DFT results

We ran DFT (LDA) on the In_W defect (6-fold site) in a sheet of WSTe (1 out of 12) (remark: doubtful: it includes the strain energy of another functional's geometry) and found that its substitution energy is 3.4 eV.

We ran MACE-MPA-0 (machine-learned potential) on the Sr_Ba defect (7-fold site) in monoclinic Ba2SnBi2 (#9) (1 out of 12) and found that its substitution energy is 0.2 eV.

We ran DFT (r2SCAN) on orthorhombic K8Au2TeCl5 (#65) (two widely spaced dopants) (remark: doubtful) and found that its interaction energy of the pair (negative for attraction) is 0.011 eV.

We ran HSE03+SOC on the (101) facet of tetragonal IrIn2 (#140) (10.7-Å-thick slab) (remark: doubtful: it includes the strain energy of another functional's geometry) and found that its surface energy is 0.8 J/m2.

We ran hybrid DFT (HSE06) on monoclinic InAlGaP2As (#5) and found that its mean distance from Al to its 4 nearest neighbours is 2.409 Å and its mean distance from Ga to its 4 nearest neighbours is 2.413 Å.

When the (110) surface of Ir2CuZn (P4mm) (7.7 Å film) is calculated with PET-OMAD-S (machine-learned potential), the surface energy is 2.3 J/m2.

When the (010) facet of monoclinic Sn5HgSe6 (#12) (6.3-Å-thick slab) is calculated with optPBE-vdW (remark: doubtful: it includes the strain energy of another functional's geometry), the surface energy is 0.5 J/m2.

We ran DFT (PBEsol) on the (101) facet of tetragonal EuFe2Si2 (#139) (7.3-Å-thick slab) and found that its magnetic moment is 1.9 μB/atom.

When the W_Ta defect in tetragonal TaRhAl2 (#123) (1 out of 8) is calculated with DFT (PBEsol), the density of states within about 0.4 eV of the Fermi level is 0.361 states/eV per atom.

When the (010) facet of orthorhombic Co6Ga5Ge (#65) (18.1-Å-thick slab) is calculated with PET-OMat-S (machine-learned potential), the surface energy is 1.1 J/m2.

When the neutral Ga_Au defect (8-fold site) in triclinic Au8Ga2Sb (#2) (cell size N_atoms = 33) is calculated with DFT (PBEsol), the density of states within about 0.4 eV of the Fermi level is 0.297 states/eV per atom.

We ran vdW-DF-cx on orthorhombic TiNbSi (#46) and found that its density of states within about 0.4 eV of the Fermi level is 0.655 states/eV per atom.

When the Au_Cu defect in rhombohedral AgCuF6 (#148) (1 out of 4) is calculated with r²SCAN+rVV10, the net spin moment of the cell is 2 μB and the largest spin moment on one atom is 1.048 μB.

When the Cl_N defect in tetragonal TaMoN (#129) (1 out of 8) is calculated with hybrid DFT (HSE06), the substitution energy is 5.7 eV.

We ran DFT (PBEsol) on the (001) facet of tetragonal Ba2AuO4 (#139) (19.3-Å-thick slab) and found that its surface energy is 0.5 J/m2.

We ran PET-OMat-S (machine-learned potential) on Mg2YPd (Cmcm) and found that its shear modulus (Hill average) is 22.75 GPa, its Young's modulus (Hill average) is 60.41 GPa, its Poisson's ratio (Hill average) is 0.328, its longitudinal speed of sound in a polycrystal is 4.414 km/s, its transverse speed of sound in a polycrystal is 2.235 km/s and its elastic Debye temperature is 265.3 K.